Crystal, Space group, Method, Band gap by HSE06 [eV]
La3Mn2N5, Immm, HSE06, 0.49